gas-phase reaction SiMe(NMe2)3 → Si(NMe2)3 + Me by PBE0-D3(BJ) -> interatomic distance from silicon to the carbon atom of the leaving ligand in the reactant 1.869 Å, total WMBO to the leaving ligand 0.84, relaxed force constant of the bond that breaks 281 N/m, Q_Bader(L), L = leaving ligand, reactant geometry -0.72 e, D_e (frozen fragment geometries) 429 kJ/mol
the gas-phase reaction SiMe2(NMe2)2 → SiMe(NMe2)2 + Me by PBE0-D3(BJ) -> interatomic distance from silicon to the carbon atom of the leaving ligand in the reactant 1.873 Å, total WMBO to the leaving ligand 0.84, relaxed force constant of the bond that breaks 280 N/m, Q_Bader(L), L = leaving ligand, reactant geometry -0.72 e, D_e (frozen fragment geometries) 423 kJ/mol
the gas-phase reaction SiMe3(OEt) → SiMe2(OEt) + Me by PBE0-D3(BJ) -> interatomic distance from silicon to the carbon atom of the leaving ligand in the reactant 1.870 Å, total WMBO to the leaving ligand 0.85, relaxed force constant of the bond that breaks 284 N/m, Q_Bader(L), L = leaving ligand, reactant geometry -0.71 e, D_e (frozen fragment geometries) 428 kJ/mol
the gas-phase reaction Si(nBu)Cl3 → SiCl3 + nBu by PBE0-D3(BJ) -> interatomic distance from silicon to the carbon atom of the leaving ligand in the reactant 1.846 Å, total WMBO to the leaving ligand 0.86, relaxed force constant of the bond that breaks 302 N/m, Q_Bader(L), L = leaving ligand, reactant geometry -0.62 e, D_e (frozen fragment geometries) 412 kJ/mol
gas-phase reaction SiMe3(tBu) → SiMe3 + tBu by PBE0-D3(BJ) -> interatomic distance from silicon to the carbon atom of the leaving ligand in the reactant 1.906 Å, total WMBO to the leaving ligand 0.83, relaxed force constant of the bond that breaks 254 N/m, Q_Bader(L), L = leaving ligand, reactant geometry -0.69 e, D_e (frozen fragment geometries) 374 kJ/mol